compound  case  theory  remark  result
amorphous InZnO_x (In/Zn = 1/2)  Zn atom (bonded to 4 O at 1.87 to 2.23 Å), defect-free, melt-quenched sample 7  HSE06 on r2SCAN geometries  such values missed their lab check; a learned potential made the glass; the sign means little, as η is near 1  C_Q(⁶⁷Zn) -33.3 MHz
amorphous GaZnO_x (Ga/Zn = 1/5)  Zn atom (bonded to 4 O; 3.95 Å from the defect) at interstitial H (charge +1; as a hydroxyl; nearest metals Zn at 2.4 Å, Ga at 2.5 Å, Zn at 2.6 Å, Zn at 2.6 Å and Zn at 2.8 Å)  HSE06 on r2SCAN geometries  such values missed their lab check; a learned potential made the glass; includes a lasting rearrangement of the glass  C_Q(⁶⁷Zn) 29.3 MHz
amorphous multicomponent oxide with In, Ga and Zn cations in a mole ratio of 2:1:3  Zn atom (bonded to 4 O at 1.91 to 2.17 Å), defect-free, melt-quenched sample 5  r2SCAN  such values missed their lab check; a learned potential made the glass  C_Q(⁶⁷Zn) -27.6 MHz; quadrupolar asymmetry parameter ηQ 0.70